DFT results

crystal & symmetry & functional & remark & result \\
\hline
Rh3In5GaTe(100) surface & Fmm2, #42 & r2SCAN & on (100), C next to Rh, O to In & r2SCAN activation energy for CO2 dissociation from the gas phase 0.67 eV; r2SCAN activation energy for dissociation of adsorbed CO2 0.83 eV; r²SCAN transition state energy for dissociative chemisorption of CO2 0.67 eV \\
Li6Rh4Pt8Ge3Si3(0001) surface & P-3m1, #164 & r2SCAN & on the Li side of (0001), with the saddle 0.84 eV below the gas & r2SCAN activation energy for CO2 dissociation from the gas phase 0.00 eV \\